Simulation summary

PBEsol run on rhombohedral Pt3Mn4 (R3, No. 146), at 20 GPa (remark: not the ground state; doubtful: the cells may be in different spin or electronic states, so their differences needn't come from the stated change) finished: volume = 11.8 Å³/atom
MACE-MPA-0 (machine-learned potential) run on WNb2O6 (C222) finished: bulk modulus = 36 GPa
WC run on rhombohedral PbZrN2 (R-3m, No. 166) (remark: doubtful: it includes the strain energy of another functional's geometry) finished: energy of formation = -0.72 eV/atom
MGGAC run on Mn2Co3Pt4Ni3 (P2/m), +4.5% biaxial strain in the (001) plane finished: net moment = 1.46 μB/atom
LDA run on MnFe2PdNi2 (P4mm) finished: density of states within about 0.2 eV of the Fermi level = 0.991 states/eV per atom, spin polarisation near the Fermi level = -48.57 %, largest spin moment on one atom = 3.292 μB
r2SCAN+D3(BJ) run on beta-As2Te3, under biaxial strain of +0.75% in the (0001) plane finished: energy relative to the unstrained cell = 0.876 meV/atom, mean in-plane stress, positive in tension = 0.676 GPa
rMS-RPBEl run on PtNi4Al5 (P4/m) (remark: doubtful: it includes the strain energy of another functional's geometry) finished: energy of formation = -0.76 eV/atom
PBEsol run on triclinic Mn3Fe6Ni4Pd2 (P-1, No. 2) (remark: doubtful) finished: net moment = 0.63 μB/atom
r2SCAN run on AlIn3S4 (Cc) (remark: doubtful: it includes the strain energy of another functional's geometry) finished: energy of formation = -0.77 eV/atom
LDA run on tetragonal RbKBrI (P4/mmm, No. 123), under biaxial strain of +1.6% in the (110) plane finished: calculated smallest direct gap = 3.689 eV
LDA run on cubic In (Im-3m, No. 229) (remark: doubtful) finished: mean Fermi velocity = 15.71 10⁵ m/s
PET-OMAD-S (machine-learned potential) run on Ca2Ir2Al (Immm) finished: energy of formation = -0.57 eV/atom
CAM-B3LYP run on rhombohedral AgIn2Cl7 (R-3m, No. 166) finished: calculated band gap = 4.11 eV
r2SCAN run on monoclinic Sr2NbN3 (C2/c, No. 15), under biaxial strain of +1% in the (001) plane finished: calculated band gap = 2.72 eV
SevenNet-l3i5 (machine-learned potential) run on orthorhombic SrPb3Zr2S4Te4 (Amm2, No. 38) finished: energy of formation = -0.97 eV/atom
vdW-DF-C09 run on orthorhombic Cu3In2Ge (Amm2, No. 38) finished: energy of formation = 0.19 eV/atom
HSEsol run on monoclinic Pd5S5O3 (Cm, No. 8), fixed Ni5S5O3 cell finished: density of states within about 0.4 eV of the Fermi level = 0.190 states/eV per atom
r2SCAN run on Nb2O5 (Pmma), +2% biaxial strain in the (001) plane, other dimensions held finished: hole mass (harmonic mean over directions) = 1.824 m_e, energy relative to the unstrained cell = 14.55 meV/atom, mean in-plane stress, positive in tension = 9.363 GPa
TM run on LiZrPt2 (P4/mmm), on the lattice of LiNbPt2 (remark: doubtful) finished: mean Fermi velocity = 5.808 10⁵ m/s
HSE06 run on LiHfPd2 (Fm-3m) finished: bulk modulus = 122 GPa
PET-OMat-S (machine-learned potential) run on orthorhombic AgIn5 (Cmmm, No. 65), under biaxial strain of +1.6% in the (100) plane (remark: doubtful: it relaxed to a cell whose proportions differ from the given one's by over 8%) finished: energy relative to the unstrained cell = 1.423 meV/atom, mean in-plane stress, positive in tension = 0.500 GPa
PET-OMAD-S (machine-learned potential) run on rhombohedral Ga5Al2P4Sb3 (R3m, No. 160), under biaxial strain of +1.2% in the (10-10) plane finished: volume = 24.0 Å³/atom
r2SCAN run on cubic CaPbSn2O6 (Fm-3m, No. 225) finished: mean electron mass = 0.26 m_e
HSE06 run on PbSn2ZnS4 (P2/m) finished: calculated band gap = 0.00 eV